DFT results

[r2SCAN+rVV10] PdPtS4 [P2/m, no. 10]: DOS within ~0.4 eV of EF = 0.164 states/eV per atom